First-principles data

crystal, system, method, remark, result
single N-for-O substitution in an amorphous oxide with cation composition In:Ga:Zn = 2:1:1, "O site, d(O–Zn) = 1.99, 2.02 Å and d(O–In) = 2.15, 2.17 Å in the defect-free cell, EF = E_CBM, chemical potentials from ½N2 and ½O2", HSE06 (relaxed in HSE06), "a learned potential made the glass; not checked against measurements, and a related check on crystals missed; one site in one model", formation energy at charge +1 6.38 eV; formation energy at charge 0 4.92 eV; formation energy at charge -1 3.93 eV
amorphous InGaZnO4 of low density (5.53 g/cm³), "Ga atom (bonded to 4 O; 2.85 Å from the defect) at an O vacancy holding two H (charge +2; as one H on metal and a hydroxyl; the missing O was bonded to 2 In and 2 Zn; nearest metals In at 1.9 Å, In at 2.1 Å, Zn at 2.4 Å, Zn at 3.1 Å and Ga at 3.6 Å)", HSE06 on r2SCAN geometries, such values missed their lab check; a learned potential made the glass, gallium-71 quadrupolar coupling C_Q -16.3 MHz